Within r²SCAN molecular dynamics, the recoil ejection of F from the surface of fluorinated α-Al2O3(0001), with 15.3 bridging F per nm² (F recoil perpendicular to and away from the surface, outermost site, 2 F–Al surface bonds, cell area 1.37 nm², 0 K) (remark: not checked against measurements) is found to have an outward kinetic energy left to the F once it has escaped (estimated after a recoil of 9.357 eV) of 0.17 eV, an outward kinetic energy left to the F once it has escaped (estimated after a recoil of 9.872 eV) of 0.70 eV and an outward kinetic energy left to the F once it has escaped (estimated after a recoil of 11.29 eV) of 2.09 eV.